{"compound": "RbKPb2Sb2", "space_group": "No. 156", "method": "r2SCAN+rVV10", "electron band mass [mₑ]": 0.28}
{"compound": "Y2Al", "space_group": "No. 194", "method": "DFT-r2SCAN", "average Bader volume of Y [Å3]": 20.2, "average Bader volume of Al [Å3]": 39.6}
{"compound": "Ti2IBrCl2", "space_group": "No. 31", "method": "DFT-HSE06", "magnitude of the largest Ti magnetic moment within atomic spheres [Bohr magnetons]": 1.56}
{"compound": "FrCuMgSe2", "space_group": "No. 67", "method": "r2SCAN+rVV10", "calculated Eg [eV]": 2.32}
{"compound": "V4Zn5", "space_group": "No. 139", "method": "DFT-r2SCAN", "plasma frequency [eV]": 3.58, "RMS Fermi velocity [×10⁵ m/s]": 3.56, "bulk resistivity × electron mean free path [×10⁻¹⁶ Ω m²]": 14.8, "minimum plasma frequency [eV]": 2.74, "largest principal value of ωp [eV]": 4.84, "resistivity–mean free path product along the best axis [×10⁻¹⁶ Ω m²]": 8.45}
{"compound": "Mg2Cu9In", "space_group": "No. 166", "method": "DFT-r2SCAN", "plasma frequency [eV]": 6.80, "RMS Fermi velocity [×10⁵ m/s]": 8.41, "bulk resistivity × electron mean free path [×10⁻¹⁶ Ω m²]": 9.53, "minimum plasma frequency [eV]": 6.66, "largest principal value of ωp [eV]": 7.07, "resistivity–mean free path product along the best axis [×10⁻¹⁶ Ω m²]": 9.24}
{"compound": "Rb3AuClF", "space_group": "No. 11", "method": "r2SCAN+rVV10", "calculated min. direct gap [eV]": 3.59, "calculated SOC-corrected band gap [eV]": 3.41}
{"compound": "Ta2RhPt", "space_group": "No. 139", "method": "DFT-r2SCAN", "DOS at the Fermi level (SOC included) [per eV per atom]": 0.63, "E_coh (SOC) [eV per atom]": 6.98}